DFT results

Formula, Space group, System, Theory, net spin moment [μ_B/atom]
MoVS3Te, "P3m1, trigonal", -, PBE+D3(BJ), 0.11
C14 Laves phase TiFe2, "P6_3/mmc, hexagonal", (0001) plane strained biaxially by -1.5%, DFT-PBEsol, 0.33
TaNbCo4, "R-3m, rhombohedral", -, DFT-PBEsol, 0.10
NiZnSiO4, "Pnma, orthorhombic", -, DFT-r2SCAN, 0.00